Simulation summary

Formula, Symmetry, System, Method, Result, lab value
tetragonal BaO₆SrTi₂, I4mm, +3% strain applied along the [100] axis, PBEsol, lowest zone-center optical phonon frequency (negative if imaginary) -186.6 cm⁻¹; average ε∞ 6.470; long-wavelength index of refraction (isotropic average) 2.544, "Ba0.5Sr0.5TiO3 (alloy, Pm-3m): electronic permittivity 5.72 (298 K, square of refractive index, film deposited at 40% OMR, refractive index squared), refractive index 2.45 (film, at 470 nm, 298 K)"
monoclinic Al₄As₃Ga₂Sb₃, Cm, (100) plane strained biaxially by -1.5%, PET-OMAD-S (machine-learned potential), V/N 25 Å3/atom, -